1. Lu4Na4S7Se [R3m]: WC (remark: doubtful: it includes the strain energy of another functional's geometry) mixing enthalpy with respect to R-3m NaLuSe2 and R-3m NaLuS2 3.760 meV/atom